Calculated properties

the 180° domain wall on (100) in polar orthorhombic (Pca21) ZrO2 (same tetragonal pattern in both domains, half-unit-cell polar-layer offset, 0% strain along a and -3% along b, both perpendicular to the polarization) was studied in r2SCAN+rVV10, where its d_mean(Zr) inside a domain equals 2.149 angstrom, its ⟨d(Zr)⟩ at the DW equals 2.156 angstrom and its avg. Zr bond length, DW migration TS equals 2.158 angstrom.

An In atom (neighbours O at 2.11, 2.13, 2.14, 2.14 and 2.25 Å; nearest metal In at 3.18 Å; 2.17 Å from the defect) at an O vacancy (charge +1; the missing O was bonded to 4 In; nearest metals In at 1.9 Å, In at 2.2 Å, In at 2.2 Å, In at 2.7 Å and In at 4.0 Å) in amorphous In2O3 (a-In2O3) was studied in r²SCAN (remark: a learned potential made the glass; it may ionize in a larger cell; this form is never the stable one in HSE06), where its spin-up minus spin-down s-electron count in the atomic PAW sphere equals 0.006 electrons, its on-site p spin magnetisation within the PAW radius equals 0.005 electrons and its d-projected spin population within the atomic PAW sphere equals 0.003 electrons.

the dissociation of adsorbed BO into B and O adatoms on Si-terminated PtSi(011) (lattice constants b < a < c) was studied in optB88-vdW//rev-vdW-DF2 (remark: not checked against measurements; the surface itself rearranges), where its ΔE of reaction with adsorbates at infinite separation equals 1.65 eV.

Within ωB97M-V/SMD//B3LYP-D4 with no outer waters and a literature proton hydration energy, the aqueous half-reaction [CeO(H2O)6]²⁺ + e⁻ ⇌ [Ce(OH)2(H2O)5]⁺ (remark: this method missed its lab check; the method's mean absolute error on like measurements is 0.49 V) is found to have an E°_red (vs. SHE) of 0.91 V.

the reaction TiBr* → Ti* + Br* on N/Ti-terminated TiN(100) was studied in optB88-vdW//rev-vdW-DF2 (remark: this method puts whole depositions too far uphill), where its ΔE of reaction with adsorbates at infinite separation equals 0.97 eV.

Within B2GP-PLYP-D3(BJ)//ωB97X-D3(BJ), the gas-phase dissociative ionization e⁻ + OsI2 → OsI⁺ + I + 2 e⁻ (remark: not checked against measurements; includes a large, rough spin-orbit shift) is found to have a thermochemical threshold at 0 K of 11.20 eV.

Within dielectric-dependent range-separated hybrid r2SCAN, O_S in a puckered SnS single layer without substrate is found to have a lowest-energy charge state for a mid-gap Fermi level of 0.00 e and an only thermodynamically stable charge state of 0.00 e.

Within PBEsol, Co at the bcc Nb Σ5 (210)[001] symmetric tilt GB (1 solute atom per 0.98 nm²) (remark: only its sign in r2SCAN was checked against measurements; the two sides sheared, so it depends on the coverage) is found to have a solute-induced change in the work of separation per solute atom in the Rice-Wang model, lowest-energy site on either fracture surface (negative = embrittling) of 0.69 eV.

Within r²SCAN, H_i-V_Ga in CuAu-I ordered In0.5Ga0.5As in #115 (chemically ordered alloy, most stable configuration at every charge state) (remark: not checked against measurements) is found to have a lowest eigenvalue of the elastic dipole tensor in charge state -1, with the Fermi level at the VBM (positive for lattice expansion) of -4.9 eV, an elastic dipole P_mid (intermediate eigenvalue, positive for outward expansion of the crystal), charge -1, EF = VBM of -1.3 eV and a largest principal value of the elastic dipole tensor in charge state -1 with the Fermi level at the VBM (positive for lattice expansion) of -1.0 eV.

Within r2SCAN-D4//ωB97X-D3(BJ), the gas-phase dissociative electron attachment e⁻ + Ni(dmap)2 → Ni(dmap) + dmap⁻ (dmap: 1-dimethylamino-2-propoxo) (remark: not checked against measurements) is found to have a thermochemical threshold at 0 K of 2.94 eV.

the decomposition of surface-bound SiFCH3 to surface-bound CH3 and SiF on silicon-terminated Mo3Si(110) was studied in rev-vdW-DF2, where its stretched C-Si bond length in the TS geometry (bond breaking) equals 2.15 angstrom, its ν_imag of the transition state (magnitude, slab frozen) equals 237 1/cm, its net QTAIM charge on the adsorbate in the transition state equals -0.40 e and its ZPE difference between transition state and initial state equals -0.04 eV.

the gas-phase reaction [VF4]2 → 2 VF4 was studied in r2SCAN-D4//PBE0-D3(BJ) (remark: not checked against measurements; a ground state's spin is unsure), where its ΔH_diss at 298 K equals 52.1 kJ mol⁻¹.